DFT results

MgZn3Se4 (P-43m), interstitial Ti, an ordered alloy / HSE06 hybrid DFT (remark: a lower state may be missing; this method missed its lab check on levels) / emission width at 300 K (hole capture at charge +1): 0.29 eV
zircon (ZrSiO4), point defect Fe_{Si} / HSE06 hybrid DFT (remark: this method missed its lab check on levels) / emission width at 300 K (electron capture at charge 0): 0.89 eV
Al8SbAs7 (F-43m, No. 216), point defect C_{i}, ordered alloy / DD-RSH-CAM (remark: a lower state may be missing; this method missed its lab check on levels) / emission width at 300 K (electron capture at charge +1): 0.35 eV
cadmium telluride, point defect Sb_{Te} / DD-RSH-CAM (remark: a lower state may be missing; this method missed its lab check on levels) / emission width at 300 K (electron capture at charge 0): 0.29 eV